Calculated properties

AlGeTe3 [C2/m]
functional: GW (G₀W₀@r2SCAN)
theoretical band gap: 1.85 eV

Ta₂WO₈ [No. 8]
functional: HSE06
theoretical band gap: 3.01 eV

AgTl4AlSe8 [P-42m]
functional: optB88-vdW
energy of formation: -0.29 eV/atom

CrCo₅ [No. 123]
functional: MEAM (force field)
elastic constant C44: 76.49 GPa
Poisson's ratio (Hill average): 0.337
longitudinal speed of sound in a polycrystal: 5.809 km/s
transverse speed of sound in a polycrystal: 2.881 km/s
elastic Debye temperature: 430.9 K

ZrPd2Ga [Fm-3m]
functional: HSE06
theoretical band gap: 0.00 eV

ScInGaN₃ [No. 156], +0.75% axial strain in the [0001] direction
functional: PBEsol
volume: 11.1 Å³/atom

Ga₄BP₄Sb [No. 160], under 12 GPa
functional: r2SCAN
change in volume: -10.98 %

Pb5C2Ge2Sn [R3m]
functional: optB88-vdW
volume: 27.9 Å³/atom

InZn [No. 12]
functional: HISS+SOC
theoretical band gap: 0.00 eV

ordered K₀.₂₅Na₀.₂₅Li₀.₅BeSb [No. 12]
functional: PET-OMAD-S (machine-learned potential)
shear modulus (Hill average): 22.54 GPa
Young's modulus (Hill average): 56.22 GPa
highest zone-centre vibration of the computed cell: 508.4 cm⁻¹
Poisson's ratio (Hill average): 0.247
longitudinal speed of sound in a polycrystal: 4.063 km/s
transverse speed of sound in a polycrystal: 2.355 km/s

Zr2Ge [P4/nmm]
functional: PBEsol
volume: 19.5 Å³/atom

ordered GaAs₀.₈P₀.₂ [No. 44]
functional: SCAN+rVV10
volume: 22.0 Å³/atom

BaTe [No. 221], ε_biax = -0.5% in the (001) plane
functional: DD-RSH-CAM
theoretical band gap: 1.52 eV

TiCu₂Si [No. 123]
functional: SevenNet-l3i5 (machine-learned potential)
volume: 13.4 Å³/atom

ferroelectric LiTaO3 [R3c], +1.5% uniaxial strain along [0001]
functional: PBEsol
remark: doubtful
lattice thermal conductivity along the c axis at 300 K: 7.316 W/(m K)
measured: unstrained LiTaO3 (R3c): thermal conductivity 4.2 W/(m K) (single crystal)

InGaAlN₃ [No. 156], ε_biax = -1% in the (112̄0) plane
functional: PBEsol
energy relative to the unstrained cell: 2.861 meV/atom
mean in-plane stress, positive in tension: -3.583 GPa

ScTaP₂ [No. 166]
functional: PBEsol
remark: without LO-TO splitting
top optical phonon: 375 cm-1

pseudocubic Si₃P₄ [No. 215]
functional: PBEsol
remark: doubtful: the gap is so narrow that the bands may be inverted
hole mass (harmonic mean over directions): 0.291 m_e

CaN6 [P21/m]
functional: r2SCAN
hole mass (harmonic mean over directions): 3.520 m_e
highest zone-centre vibration of the computed cell: 2260 cm⁻¹

ordered LiMg₀.₅Zn₀.₅H₃ [No. 146], under 12 GPa
functional: PBEsol+D3
volume: 7.0 Å³/atom

LiSrP [No. 187]
functional: PET-OMat-S (machine-learned potential)
volume: 22.6 Å³/atom

ordered MgNi₂As₀.₅P₁.₅ [No. 38], shear strain of +5.4% between the [100] and [001] directions
functional: PBEsol+DMFT
largest lasting moment of a d shell in the paramagnet: 0.051 μB
largest instantaneous moment of a d shell: 0.956 μB
mass enhancement of the quasiparticles: 1.184

LaMg₆In₂ [No. 123]
functional: vdW-DF3-opt2
remark: without LO-TO splitting
top optical phonon: 252 cm-1

MgZnPbSnS₄ [No. 10], uniaxial [010] strain of +2.4%, laterally clamped
functional: r2SCAN
theoretical band gap: 0.21 eV